Formula; Symmetry; System; Method; Result
ThNiIn; P-62m, No. 189; -; MACE-MPA-0 (machine-learned potential); mean atomic volume 21.7 A^3/atom
MoN (molybdenum mononitride); P63/mmc, No. 194; neutral N self-interstitial, 32-atom cell; PBE; largest displacement of a host atom 0.780 Å
ordered GaAs0.5Sb0.5; -; slab model of the (11-20) surface, about 8 Å thick ({110} on the underlying cubic axes); r2SCAN; ionization energy 4.94 eV
theta-CuGa2; P4/mmm; (001) surface, 17.3 Å film; PBEsol; surface energy γ 1.07 J/m^2
ordered Hg0.4Zn0.6S; R3m, No. 160; -; r2SCAN; mean atomic volume 22.0 A^3/atom
MoSi2-type FeAl2; I4/mmm, No. 139; -; B3LYP; "calculated largest energy gap near the Fermi level 1.421 eV; calculated energy gap between occupied and unoccupied states 1.421 eV"
ZrO2 (zirconium dioxide); -; slab model of the (001) surface, about 8 Å thick, with Hf for the outermost Zr; PBEsol; calculated band gap 3.17 eV
Cd2Sn4S3Se3; P2/m; -; HSE06; calculated band gap 0.39 eV